{"compound": "Ni2V2O7 (nickel pyrovanadate)", "space_group": "Fdd2, #43", "method": "r2SCAN+U", "bulk modulus [GPa]": 82}